## monoclinic hafnium oxide [P2_1/c], fluorine–tin complex (F_O–Sn_Hf)
DFT (r2SCAN) results
ΔE relative to the closest pair (lowest found, q = +1, d = 4.87 Å): 0.09 eV
ΔE relative to the closest pair (lowest found, q = +1, d = 4.98 Å): 0.10 eV

## monoclinic zirconia [P2_1/c], fluorine–lanthanum complex (F_O–La_Zr)
DFT (r2SCAN) results
ΔE relative to the closest pair (lowest found, q = 0, d = 3.61 Å): 0.25 eV
ΔE relative to the closest pair (lowest found, q = 0, d = 3.75 Å): 0.32 eV
ΔE relative to the closest pair (lowest found, q = 0, d = 3.96 Å): 0.27 eV
ΔE relative to the closest pair (lowest found, q = 0, d = 4.31 Å): 0.30 eV
ΔE relative to the closest pair (lowest found, q = 0, d = 4.57 Å): 0.29 eV
ΔE relative to the closest pair (lowest found, q = 0, d = 4.81 Å): 0.25 eV

## 4H-silicon carbide [P6_3mc], sulfur–scandium complex (S_C–Sc_Si)
DFT (r2SCAN) results
ΔE relative to the closest pair (lowest found, q = +1, d = 3.15 Å): 0.35 eV
ΔE relative to the closest pair (lowest found, q = +1, d = 3.61 Å): 0.74 eV
ΔE relative to the closest pair (lowest found, q = +1, d = 4.4 Å): 0.90 eV

## wurtzite AlN [P63mc], Mg on Al's site next to Mg on Al's site
DFT (r2SCAN) results
ΔE relative to the closest pair (lowest found, q = -2, d = 4.37 Å): -0.27 eV

## indium phosphide, phosphorus–zinc complex (P_In–Zn_In)
DFT (r2SCAN) results
ΔE relative to the closest pair (lowest found, q = +1, d = 5.91 Å): 0.12 eV

## zinc-blende GaSb [F-43m], Si on Sb's site next to Te on Sb's site
DFT (r2SCAN) results
ΔE relative to the closest pair (lowest found, q = 0, d = 6.13 Å): 0.06 eV

## aluminum arsenide, aluminum–arsenic divacancy (V_Al–V_As)
DFT (r2SCAN) results
ΔE relative to the closest pair (lowest found, q = 0, d = 4.71 Å): 1.93 eV

## gallium nitride, fluorine–silicon complex (F_N–Si_Ga)
DFT (r2SCAN) results
ΔE relative to the closest pair (lowest found, q = +3, d = 3.23 Å): -0.55 eV
ΔE relative to the closest pair (lowest found, q = +3, d = 3.73 Å): -0.66 eV
ΔE relative to the closest pair (lowest found, q = +3, d = 3.74 Å): -0.66 eV
ΔE relative to the closest pair (lowest found, q = +3, d = 4.54 Å): -0.75 eV